Calculated properties

Calculations on AlB₃N₄ [C2/m] (at p = 2 GPa) with r2SCAN+D3(BJ) yield a largest B–ligand distance in the first coordination shell of 1.512 angstrom and a ΔV/V of -6.369 %.